formula & case & functional & IP [eV] \\
\hline
InSe & 2D form, bilayer, one layer rotated by 180°, Se at the hollow site & PBE+D3(BJ) & 5.60 \\